DFT results

compound & space group & case & functional & mean density of states in a window of roughly ±0.4 eV centred on EF [states/eV per atom] \\
\hline
HfZrCN & R3m, rhombohedral & Sn-for-Zr substitution (Sn_Zr), 1-in-7 replacement & r²SCAN & 0.238 \\
TaW3Si8 & Fmmm, orthorhombic & Al-for-Si substitution (Al_Si) (next to 5 Si and 5 W), 1-in-16 replacement & GGA-PBE & 0.258 \\